Computed values

## scandium rhodium nickel germanide Sc3RhNi2Ge3 (space group Amm2, orthorhombic)
SevenNet-l3i5 (machine-learned potential) results
E_f: -0.9 eV/atom

## Ti-Mo compound Ti2Mo5 (space group R-3m, rhombohedral)
MACE-MPA-0 (machine-learned potential) results
E_f: -0.1 eV/atom

## mercury tin sulfide HgSnS2 (space group Amm2, orthorhombic)
LDA results
remark: doubtful: it includes the strain energy of another functional's geometry
E_f: -0.3 eV/atom

## scandium tin nitride ScSnN2 (space group P4/mmm, tetragonal)
RPA@r2SCAN results
E_f: -0.6 eV/atom

## La-Au-Sn compound LaAu4Sn (space group F-43m, cubic)
MS0 results
remark: doubtful: it includes the strain energy of another functional's geometry
E_f: -0.5 eV/atom

## AlAs3Ga5Sb3 (space group P3m1, trigonal)
r2SCAN-L results
remark: doubtful: it includes the strain energy of another functional's geometry
E_f: -0.3 eV/atom

## CCoGeSc2 (space group C2/m, monoclinic)
r²SCAN results
E_f: -0.5 eV/atom

## Ti-Ni compound Ti7Ni (space group Im-3m, cubic)
PBEsol results
E_f: 0.0 eV/atom

## Pd-In-Ga compound Pd4InGa5 (space group Cm, monoclinic)
PBEsol results
E_f: -0.5 eV/atom

## S6Se4Sn4V (space group P3m1, trigonal)
HSE06 results
remark: doubtful: it includes the strain energy of another functional's geometry
E_f: -0.5 eV/atom

## Cr7Ni (space group Im-3m)
PET-OMat-S (machine-learned potential) results
E_f: 0.1 eV/atom

## strontium ruthenium sulfide Sr2RuS4 (space group I4/mmm, tetragonal)
OFR2 results
E_f: -1.3 eV/atom

## manganese platinum sulfide MnPtS2 (space group R-3m, rhombohedral)
PBEsol results
E_f: -0.5 eV/atom

## Cr3Pb3STe5 (space group Cm, monoclinic)
r²SCAN results
E_f: -0.4 eV/atom

## As2OSc2Tl2 (space group I4/mmm, tetragonal)
rev-vdW-DF2 results
E_f: -1.3 eV/atom

## magnesium cadmium zinc sulfide MgCd3Zn2S6 (space group Cm, monoclinic)
r²SCAN results
E_f: -1.0 eV/atom